When SiCl2 adsorbed on Rh(111) precovered with 7.9 CO per nm² (1.01 nm² cell) is calculated with rev-vdW-DF2, the d_min(Cl–Rh), adsorbate Cl to surface Rh is 2.57 Å, the d_min(Si–Rh), adsorbate Si to surface Rh is 2.28 Å and the longest Cl-Si bond length in the adsorbate is 2.13 Å.